Within rev-vdW-DF2, monoclinic NbPt2Se4Te2 (Cm) is found to have an average nearest-neighbor distance at the 8-coordinate Nb site of 2.774 Å.

Within r2SCAN+D3(BJ), monoclinic PtNb2Te6 (C2/m) is found to have an average nearest-neighbor distance at the 8-coordinate Nb site of 2.887 Å.